Calculated properties

lacunar spinel GaNb4Se8 (001), 15.5 Å slab / DFT (PBEsol) / surface energy 0.40 J/m2
CdZnSSe (space group Pmc21), (010) surface, 14.1 Å film / DFT-LDA (remark: doubtful: it includes the strain energy of another functional's geometry) / surface energy 0.52 J/m2
Be3ZnSTeSe2 (010) (space group Cm), 3.8 Å slab / r²SCAN+D4 / surface energy 0.82 J/m2
CdAl2SnSb4 (010) (space group Cm), 9.0 Å slab / vdW-DF (remark: doubtful: it includes the strain energy of another functional's geometry) / surface energy 0.44 J/m2
In5P2As3 (11-20) (space group R3m), 6.5 Å slab / PET-MAD-S 1.6 (machine-learned potential) / surface energy 0.68 J/m2
HfZr2Ti3N6 (100) (space group C2/m), 14.0 Å slab / DFT (PBEsol) / surface energy 2.70 J/m2
Ag2InSn (010) (space group P21/m), 7.4 Å slab / PET-OMat-S (machine-learned potential) / surface energy 0.39 J/m2
AgPd2AuSn2 (10-10) (space group P-3m1), 4.0 Å slab / SevenNet-0 (machine-learned potential) / surface energy 0.69 J/m2
CuSn4 (110) (space group Ccce), 11.1 Å slab / MS2 (remark: doubtful: it includes the strain energy of another functional's geometry) / surface energy 0.61 J/m2
AlBNP (11-20) (space group P3m1), 7.9 Å slab / PET-OMat-S (machine-learned potential) / surface energy 1.24 J/m2
HfZr2TiO8 (010) (space group Cmmm), 6.8 Å slab / r2SCAN meta-GGA / surface energy 0.77 J/m2
L12 Pd3Au (111), 4.5 Å slab / PET-OMat-S (machine-learned potential) / surface energy 1.21 J/m2
silver(II,III) oxide (010) (space group P21/c), 9.2 Å slab / CHGNet 0.3.0 (machine-learned potential) / surface energy 0.59 J/m2
GaAl2 (space group C2/m), (100) surface, 7.0 Å film / DFT (PBEsol) / surface energy 0.71 J/m2
Cu2O (space group Pn-3m), (111) surface, 4.9 Å film / DFT (PBEsol) / surface energy 0.91 J/m2
In2AlP3 (11-20) (space group P3m1), 8.2 Å slab / PET-OMat-S (machine-learned potential) / surface energy 0.62 J/m2